Computed values

Sc2SeS2 (Fddd), (013)-oriented surface
functional: r²SCAN
surface energy σ: 0.52 J/m²

LiCeZnAs2 (P3m1), (11-20)-oriented surface
functional: r2SCAN+rVV10
surface energy σ: 0.97 J/m²

CdCrO4 (I41/a), (001) surface, no spin
functional: r²SCAN
surface energy σ: 0.40 J/m²

Be2SnSiAs4 (I-4), (110)-oriented surface
functional: r2SCAN+rVV10
surface energy σ: 1.04 J/m²

HgMoO4 (I4_1/a), (001)-oriented surface
functional: r²SCAN
surface energy σ: 0.44 J/m²

La3InTe2 (Immm), (105)-oriented surface
functional: r²SCAN
surface energy σ: 0.63 J/m²

MgCd3Se4 (Pmn2_1), (010)-oriented surface
functional: r2SCAN+rVV10
surface energy σ: 0.45 J/m²

Mg6Cu2In (Immm), (010) surface
functional: r²SCAN
surface energy σ: 0.73 J/m²

TaGa2 (Cmmm), (100)-oriented surface
functional: r²SCAN
surface energy σ: 1.39 J/m²

SrCuF4 (I4/mcm), (101)-oriented surface
functional: r2SCAN+U+rVV10
surface energy σ: 0.78 J/m²

Sr2SnSe4 (Ama2), (001)-oriented surface
functional: r2SCAN+rVV10
surface energy σ: 0.56 J/m²

Pr2HoSi2 (P4/mbm), (101)-oriented surface
functional: r²SCAN
surface energy σ: 1.30 J/m²

PdSi64 (P-43m), (100)-oriented surface
functional: r²SCAN
surface energy σ: 1.48 J/m²

YHf5N6 (C2/m), (10-1) surface
functional: r²SCAN
surface energy σ: 1.56 J/m²

Fe3Co3Ge2 (Pmmm), (010)-oriented surface
functional: r²SCAN
surface energy σ: 2.01 J/m²

SrCaLa8Si6O26 (P3), (0001)-oriented surface
functional: r²SCAN
remark: may be polar
surface energy σ: 1.66 J/m²

HgCd2 (I4/mmm), (111)-oriented surface
functional: r2SCAN+rVV10
surface energy σ: 0.69 J/m²

Ag8In7TcTe8Se8 (C2), (110) surface
functional: r2SCAN+rVV10
remark: perhaps lowered by a distortion
surface energy σ: 0.45 J/m²

NiCrTe4 (P2/m), (100)-oriented surface
functional: r2SCAN+rVV10
surface energy σ: 0.27 J/m²

InVO4 (Cmcm), (112) surface
functional: r2SCAN+rVV10
surface energy σ: 0.98 J/m²

ScCuPb (P6_3mc), (10-11)-oriented surface
functional: r²SCAN
surface energy σ: 1.34 J/m²

CoNiSi (Pnma), (100)-oriented surface
functional: r²SCAN
surface energy σ: 2.12 J/m²

Ni3In6Pb (Pmmn), (001)-oriented surface, spin polarization neglected
functional: r²SCAN
surface energy σ: 0.55 J/m²

gudmundite (FeSbS), (11-1)-oriented surface, spin polarization neglected
functional: r²SCAN
surface energy σ: 1.15 J/m²

Rb2Nb3Cl9 (C2/m), (11-1)-oriented surface
functional: r²SCAN
surface energy σ: 0.16 J/m²

orthorhombic YVO3, (121)-oriented surface
functional: r2SCAN+U
surface energy σ: 1.51 J/m²

CuMg2V2O8 (P21/c), (10-1) surface
functional: r2SCAN+U+rVV10
surface energy σ: 1.12 J/m²

RbHoP2O7 (P2_1/c), (111)-oriented surface
functional: r2SCAN+rVV10
surface energy σ: 0.78 J/m²

YZr2Sn (Cmcm), (010)-oriented surface
functional: r2SCAN+rVV10
surface energy σ: 0.95 J/m²

Ca3Al2O6 (I4/mmm), (101)-oriented surface
functional: r2SCAN+rVV10
surface energy σ: 1.23 J/m²

HfMnFe4 (F-43m), (111)-oriented surface
functional: r²SCAN
surface energy σ: 2.28 J/m²

W3Cr5 (Amm2), (031)-oriented surface, spin polarization neglected
functional: GGA-PBEsol
surface energy σ: 3.68 J/m²